ordered Sr0.5Ca1.5Zn in P4mm, neutral Sr vacancy, 24 atoms per supercell by DFT (r2SCAN) => density of states within about 0.4 eV of the Fermi level 0.835 states/eV per atom
AlMg2Pt3 in Cmmm, (0 1 0) surface, t_film = 18.5 Å by DFT (LDA) => density of states within about 0.2 eV of the Fermi level 0.322 states/eV per atom
ordered Mg0.2Cd0.4Zn0.4Se in R3m, neutral Cd vacancy (site 1 of 2), 40-atom supercell, referenced to the pure elements by hybrid DFT (HSE06) (remark: doubtful: it includes the strain energy of another functional's geometry) => formation energy 4.28 eV
Fe6Si6Y in P6/mmm, (10-11) surface, t_film = 7.4 Å by DFT (r2SCAN) => net magnetic moment 1.04 μB per atom